a free-standing (101) film of 8 cation layers cut from polar orthorhombic (Pca21) Hf0.5Zr0.5O2, polar axis c, Hf and Zr in alternate planes, with 1 × (3 O replaced by 2 N) on each face per 37 Å² cell, faces named by its polarization as cut | LDA on r2SCAN+rVV10 geometries (remark: not checked against measurements) | relative energy of the parent bulk polymorph, referenced to bulk monoclinic P21/c: 43.3 meV per cation
freestanding (100)-oriented cubic Fm-3m ZrO₂ thin film with a thickness of 6 cation layers, double-sided H₂O adsorption, 1 per side per 26 Å² cell | r2SCAN on r2SCAN+rVV10 geometries (remark: not checked against measurements) | relative energy of the parent bulk polymorph, referenced to bulk monoclinic P21/c: 167.6 meV per cation
Pca2_1 HfO₂ (001) slab in vacuum (4 cation layers), [001] polar axis, 1×2 in-plane supercell, 1 extra O²⁻ on the positive surface and 1 missing from the negative surface per 52 Å² | r2SCAN+rVV10 (remark: not checked against measurements) | relative energy of the parent bulk polymorph, referenced to bulk monoclinic P21/c: 44.8 meV per cation